bare Mo(110), bis(ethylcyclopentadienyl)ruthenium adsorbed on a full inhibitor layer of acetic acid (bound by AcOH → C2H3O* + O* + ½ H2; 3.9 per nm²), 1.54 nm² cell by r2SCAN+rVV10 (remark: not checked against measurements) -> E_ads of the molecule (negative = bound) -1.03 eV
Cu2/H-Si(110), with one H on every top Si atom, unreacted adsorbed state by HSE06+D3(BJ)//r2SCAN+rVV10 (remark: the same calculation in r2SCAN+rVV10 missed its lab check; rests on an intact structure that is metastable against reacting with the surface) -> energy of the heaped or upright form less the flat-lying form 0.19 eV